Formula  Symmetry  Functional  Remark  Energy of mixing from ZrPdAg and ZrPdLi in the I4mm structure [meV/atom]
Zr4Pd4LiAg3  Imm2  DFT-HSE06  doubtful: the cell and its end members may not have kept one structure  -9.938